formula  space group  system  method  formation energy [eV per atom]  measured
PbIn₂S₄  Cmcm, orthorhombic  -  DFT (r2SCAN)  -0.72  -
MgAlON  P4/mmm, tetragonal  -  DFT (r2SCAN)  -2.11  -
SrYPd₂Bi₃  Pm, monoclinic  -  DFT (r2SCAN)  -0.81  -
Ga₂O  I4̄2d, tetragonal  NM calculation  DFT (r2SCAN)  -0.80  Ga2O (phase not stated): formation enthalpy = -85 kcal/mol (298 K)
Ca2Ga(CN2)2N  Pmmn  -  DFT (r2SCAN)  -0.74  -
LaYMgO₄  Pnma, orthorhombic  -  DFT (r2SCAN)  -3.39  -
Hf₂PNSe  P3̄m1, trigonal  -  r2SCAN+rVV10  -1.50  -
Mg₂MnRuN₄  Cm, monoclinic  -  DFT (r2SCAN)  -0.57  -
Ba₂Sr₂BiSbTe  P2₁2₁2₁, orthorhombic  -  optB86b-vdW  -1.30  -
AgV2O5  P21/c  -  r2SCAN+U  -2.01  -
NiPd₂F₆  P2₁/c, monoclinic  -  r2SCAN+U+rVV10  -1.68  -
Al₂TiO₅  Pnna, orthorhombic  -  DFT (r2SCAN)  -3.20  Al2TiO5 (Cmcm): formation enthalpy = -2625.5 kJ/mol (298 K)
SrLa₃SbSe₄  P4/mmm, tetragonal  -  DFT (r2SCAN)  -1.86  -
YPdGe  Pnma  -  DFT (r2SCAN)  -1.04  -
Fe₅Pd  P4/mmm, tetragonal  -  DFT (r2SCAN)  -0.04  -
Ge₃O₅  P2₁/c, monoclinic  -  DFT (r2SCAN)  -1.64  -